DFT results

formula  case  theory  remark  molecular adsorption energy (negative if bound) [eV]
amorphous SiO2 film surface with an areal OH density of 4.1/nm²  trimethylaluminium adsorbed, 1.45 nm² periodic slab model  r2SCAN+rVV10  not checked against measurements; one patch of a glass that a learned potential made; the slab has a lower form  -1.15